Computed values

Compound; Space group; System; Theory; Remark; Result; observed
(100) antiperovskite Y₃AlC surface; -; -; r²SCAN; -; E_surf 1.22 J/m²; -
(061) GeTe surface; No. 63; -; r2SCAN+D4; -; electron work function 4.84 eV; GeTe (R3m): work function 4.8 eV (2e+20 carriers per cm³, p-type, from Al-Al2O3-GeTe junction, tunnelling)
BiFe(BO₃)₂; No. 148; -; r2SCAN+U; -; "MFP above which phonons contribute half of κL at 300 K from the Boltzmann transport equation with r²SCAN+U 25.1 nm; four-phonon scattering fraction for heat-carrying modes at 300 K from the Boltzmann transport equation with r2SCAN+U 8.2 %"; -
La2S3; Pnma; -; a photodiode's simulation (drift-diffusion, with HSE06's gap and AMSET on r2SCAN's bands); -; "photodetector bandwidth 0.98 GHz; η × f_3dB 0.03 GHz; saturation current density J_sat 272.1 A/cm²; quantum efficiency under 670 nm illumination 3 %"; -
Cd₂Sn₂As₃P; No. 5; -; HSEsol; -; calculated band gap 0.50 eV; -
ordered InAs₀.₇₅P₀.₂₅; No. 215; -; G0W0@HSE06 with spin-orbit coupling; -; "signed inversion gap at the G0W0 level (negative when bands are inverted) 0.66 eV; G₀W₀ margin of the topological class 0.66 eV"; -
LaMn4Al8; I4/mmm; -; r²SCAN; -; net magnetization 0.00 Bohr magnetons per atom; -
CuCr₂O₄; No. 141; -; Boltzmann equation in r2SCAN+U; -; r2SCAN+U average phonon linewidth-to-frequency ratio at 300 K 2.6 %; -
LiNi₄O₅; No. 87; -; r2SCAN+U; -; "crystal density 6.06 g/cm³; decomposition energy (negative if stable) 20 meV atom⁻¹; DOS at the Fermi level 0.15 per eV per atom"; -
spiroffite-type Co₂Te₃O₈; -; -; r2SCAN+U+rVV10; -; "maximum local magnetic moment 2.58 μ_B; magnetisation μ0M 0.00 T; energetic preference for ferromagnetism over the lowest-lying alternative ordering -16 meV per magnetic atom"; -
CuHgInTe₃; No. 20; -; r²SCAN; -; "crystal density 6.60 g/cm³; decomposition energy (negative if stable) 2 meV atom⁻¹; E_coh per atom 2.57 eV/atom"; -
AgCuCdSiSe4; I-4; -; r²SCAN; -; formation energy per atom -0.45 eV/atom; -
Zn₅In₂S₈; No. 119; -; r²SCAN; -; "crystal density 4.16 g/cm³; decomposition energy (negative if stable) 27 meV atom⁻¹; E_coh per atom 3.27 eV/atom"; -
(111̄) ZrNb₅C₄ surface; No. 12; -; r²SCAN; -; E_surf 2.56 J/m²; -
TbPd₂Cu₃; No. 191; -; r2SCAN, with independent particles; -; "film extinction coefficient at 365 nm 2.66; optical constant n of the film at a wavelength of 365 nm 1.71"; -
EuB2O4; Pbcn; -; HSE; without scattering by spins; "aa component of the lattice thermal conductivity tensor at 300 K (phonon Boltzmann equation, DFT-HSE06) 1.99 W/mK; BTE-calculated LTC along the b axis at 300 K using HSE06 9.13 W/mK; phonon thermal conductivity along c at 300 K from Boltzmann transport calculations with the HSE06 hybrid functional 2.00 W/mK; average lattice thermal conductivity without isotope scattering at 300 K from the Boltzmann transport equation using HSE06 4.55 W/mK; lattice thermal conductivity along the most conductive direction at 300 K from the Boltzmann transport equation with HSE06 9.13 W/mK"; -
CdAl₂O₄; No. 148; -; r2SCAN0; -; mean atomic volume 13.2 Å³/atom; -
Th2S3-type Ti₂O₃; No. 62; -; r2SCANh; -; "calculated smallest direct gap 0.93 eV; crystal density 5.35 g/cm³; decomposition energy (negative if stable) 11 meV atom⁻¹"; Ti2O3 (corundum, R-3c): density 4.574 g/cm³ (298 K, X-ray diffraction)
MgZnTeSe; No. 160; carriers: electrons; PBEsol, with the gap widened to HSE06's; -; "ε∞ (scissor-corrected to the HSE06 gap) 5.8; total (electronic + ionic) dielectric constant with the gap shifted to that of HSE06 8.4"; -
K4Na2TeO6; P21/c; -; r2SCAN+rVV10; -; "crystal density 3.61 g/cm³; decomposition energy (negative if stable) -27 meV atom⁻¹; E_coh per atom 3.62 eV/atom"; -
AsN₉; No. 14; -; Slack's formula on r2SCAN's elastic constants; -; Slack-model lattice thermal conductivity κL at 300 K 0.2 W/mK; -
Tl8S3Cl2; C2/m; wavelength: 1550; HSE; -; "HSE06 refractive index at 1550 nm 2.88; HSE06 birefringence at 1550 nm 0.084"; -
Ge₂Se; No. 63; -; r2SCAN+D4; -; net magnetization 0.00 Bohr magnetons per atom; -
Ba₂GeP₂; No. 14; -; G0W0@r2SCAN, with spin-orbit coupling where it matters, at 300 K; -; m*_DOS (holes, G0W0) 1.07 m0; -